{"formula": "BaPdH3", "sg": "Pm-3m", "xc": "DFT (r2SCAN)", "shear modulus μ [GPa]": 32, "Young's modulus [GPa]": 85}
{"formula": "Cs2BiSbO4", "sg": "C2", "xc": "r2SCAN+rVV10", "shear modulus μ [GPa]": 14, "Young's modulus [GPa]": 35}